| formula | space group | case | functional | remark | result |
|---|---|---|---|---|---|
| SrPd2Ge2 | I4/mmm | (001) surface plane, terminated by a half-occupied layer of Sr, with Ge beneath | r²SCAN | - | outer atoms move out from slab middle (Sr) -0.28 Å |
| BiRu2O6 | P-31m | - | r²SCAN | - | net moment 0.00 μB per atom |
| diamond-cubic Ge | Fd-3m | bismuth-carbon pair (Bi_{Ge}–C_{Ge}) | HSE06 | - | transition level above valence band (+1/0) 0.45 eV; transition level below conduction band (+1/0) 0.30 eV; transition level above valence band (0/-1) 0.65 eV; transition level below conduction band (0/-1) 0.10 eV |
| rhombohedral BaTiO3 | - | neutral barium vacancy, under barium-rich conditions | r²SCAN | - | defect formation energy 9.84 eV |
| PuSb2 | Cmce | (001) surface plane, Sb-terminated, with Pu beneath | r2SCAN+rVV10 | - | surface energy 0.87 J/m² |
| CsAs2Se3 | Pnma | arsenic vacancy, 4c position, (x, y, z) = (0.49, 0.25, 0.78) | r2SCAN+rVV10 with HSE06 band edges | - | zero phonon line (hole capture at charge -3) 1.34 eV; relaxation energy (hole capture at charge -3) 0.53 eV; mean phonon energy (hole capture at charge -3) 8 meV; lower bound on the Huang Rhys factor (hole capture at charge -3) 65.7; classical barrier to nonradiative capture (hole capture at charge -3) 0.31 eV; emission peak if radiative (hole capture at charge -3) 0.81 eV |
| Mo3Al8 | C2/m | Al_Mo–Mo_Al double antisite, charge: 0 | r²SCAN | - | energy to exchange two nearby atoms 2.45 eV |
| Si2(CN2)N2 | Aea2 | nitrogen self-interstitial | HSE06 | - | zero phonon line (electron capture at charge 0) 3.52 eV; relaxation energy (electron capture at charge 0) 1.20 eV; mean phonon energy (electron capture at charge 0) 135 meV; classical barrier to nonradiative capture (electron capture at charge 0) 1.12 eV; emission peak if radiative (electron capture at charge 0) 2.32 eV; emission width at 300 K (electron capture at charge 0) 0.95 eV |
| Na4MgTeO6 | C2 | oxygen self-interstitial, growth conditions most conducive to defect formation | r2SCAN with HSE06 band edges | - | formation energy with Fermi level in mid gap 2.71 eV |
| Si2Te | Cmcm | (010) surface plane, Te-terminated, with Si beneath | r2SCAN+rVV10 | - | work function 4.13 eV |
| CsRb2SiF7 | P4/mbm | neutral fluorine vacancy, 2b position, fractional coordinates (0, 0, 0.5), fluorine-rich conditions | r²SCAN | - | unrelaxed formation energy 6.49 eV; change of net moment 1 μB |
| Si5O(PO4)6 | R-3 | aluminum incorporated on the silicon sublattice, 6c position, (x, y, z) = (0, 0, 0.43) | r2SCAN with HSE06 band edges | further charges may be stable | unpaired electrons (charge 0) 1; unpaired electrons (charge -1) 0.00 |